When Zr3IrRh2Zn3 in P-62m is calculated with r²SCAN, the ΔH_f is -0.7 eV per atom.
We ran GGA-PBEsol on In1 Mg1 Pt2 in No. 139 and found that its ΔH_f is -0.7 eV per atom.
When ScNb2Zn6 in P6/mmm is calculated with LAK (remark: doubtful: it includes the strain energy of another functional's geometry), the ΔH_f is -0.1 eV per atom.
When Cs3RbAu2As2 in Pm is calculated with PBEsol+D3(BJ), the ΔH_f is -0.5 eV per atom.
We ran SevenNet-l3i5 (machine-learned potential) on ordered Al0.25In0.75O in No. 38 and found that its ΔH_f is -1.6 eV per atom.
When Cu4 Pt1 in No. 87 is calculated with r²SCAN, the ΔH_f is -0.1 eV per atom.
We ran SOGGA11 on Hf1 Nb1 Pd1 Ti1 in No. 99 and found that its ΔH_f is -0.3 eV per atom.
We ran GGA-PBEsol on strontium aluminum niobate in No. 225 and found that its ΔH_f is -3.1 eV per atom.
When VRuSi in I4mm is calculated with HSE (remark: doubtful: it includes the strain energy of another functional's geometry), the ΔH_f is -0.6 eV per atom.
We ran LDA on Bi1 In1 Se3 in No. 11 and found that its ΔH_f is -0.4 eV per atom.
We ran PET-OMat-S (machine-learned potential) on La3ZnN in P4/mmm and found that its ΔH_f is -0.7 eV per atom.
We ran PET-OMat-S (machine-learned potential) on As1 La2 Te1 in No. 123 and found that its ΔH_f is -1.6 eV per atom.